crystal	space group	case	theory	remark	result
IGZO	R3m, rhombohedral	B-on-Zn substitution, ordered model, charge +1, no free-carrier scattering, 1e20 defects/cm³, averaged over directions	HSE06 (partly with r2SCAN force constants) + T-matrix and Boltzmann transport	the same calculation in r2SCAN missed its lab check on dopants that give free carriers; the defect's scattering is probably a little low; the real, disordered material conducts heat much less well; probably a little high, from the phonon mesh	relative decrease in lattice thermal conductivity κ_L at 300 K 26 %; additional thermal resistivity at 300 K 14 m K/kW
a-Ta2O5 with a surface OH coverage of 4.7 per nm²	-	reaction O-H* + HfCl4 → O-HfCl3* + HCl at a full inhibitor layer of bis(dimethylamino)dimethylsilane (bound by SiMe2(NMe2)2 + H* → SiC4H12N* + C2H7N; 3.1 per nm²), less one molecule per cell,, 1.27 nm² cell	optB88-vdW//r2SCAN+rVV10	not checked against measurements; one patch of a glass that a learned potential made; other bonds change too; the slab has a lower form	apparent activation energy relative to the separated reactants -0.43 eV; change in transition-state energy due to the inhibitor (inhibited − uninhibited, most favorable site on each) 0.90 eV; ΔE, separated reactants → separated products -0.32 eV
low quartz (O2Si)	-	Bi-on-Si substitution (Bi_Si), net spin 0 μB at charge +1 and 1 μB at charge 0	hybrid DFT (HSE06)	-	offset ΔQ of the potential energy curve minima for charge states +1 and 0 5.06 amu^½ Å; largest atom displacement on changing charge state, +1/0 0.53 Å
polycrystalline face-centred cubic Ir wire with a 1-nm nonconductive liner	-	trench twice as deep as wide, 295 K, diffuse walls, grains as long as the conductor is wide	PBEsol + a Boltzmann-Landauer line model	not checked against measurements; some of the line model's inputs missed their lab checks	normalized line resistance R/L for a 8 nm trench width 2030 Ω/μm; normalized line resistance R/L for a 10 nm trench width 974 Ω/μm; normalized line resistance R/L for a 15 nm trench width 285 Ω/μm; normalized line resistance R/L for a 20 nm trench width 127 Ω/μm; normalized line resistance R/L for a 50 nm trench width 12.6 Ω/μm; normalized line resistance R/L for a 12 nm trench width 552 Ω/μm
defect-free Si-O bonding site near the interface of an a-SiO2 film on a-InGaZnO4 (model 2)	-	2.1 Å into the amorphous SiO2 from interface 1, total charge 0, reaction: Si-O + NH3 → Si-NH2 + H-O	r2SCAN+rVV10	one path at one site in one model; may include a change elsewhere in the stack; not checked against measurements	initial-state energy on the reaction path, measured from the bare neutral site and isolated NH3 -0.37 eV; energy of the transition state with respect to the neutral site plus free NH3 1.55 eV; relative energy of the final state (zero: separated neutral site and NH3 gas molecule) 0.27 eV
splitting of Ti(CH3)2* into Ti(CH3)* + CH3* on the mixed nitrogen/titanium-terminated TiN(100) surface	-	-	optB88-vdW//rev-vdW-DF2	this method puts whole depositions too far uphill	Δ_rE for separately adsorbed species 1.35 eV
subsurface interstitial O under the Ru(0001) surface	-	1.7 O atoms/nm², most stable site up to 2.15 Å deep	rev-vdW-DF2	this method missed its lab check on pure metals	O incorporation energy referenced to gaseous H2O minus H2 (negative means exothermic) 2.94 eV; E − E(O on surface) 3.60 eV
unsupported (010) nanosheet comprising 6 cationic layers of orthorhombic Pca21-ZrO2	-	polar axis c, with 1 NH3 taken up on each face per 27 Å² cell	r2SCAN+rVV10	not checked against measurements	mean effective coordination number CN_eff for cation plane 1 from the top surface and its counterpart from the bottom surface 6.0; mean effective coordination number CN_eff for cation plane 2 from the top surface and its counterpart from the bottom surface 6.8; mean effective coordination number CN_eff for cation plane 3 from the top surface and its counterpart from the bottom surface 6.8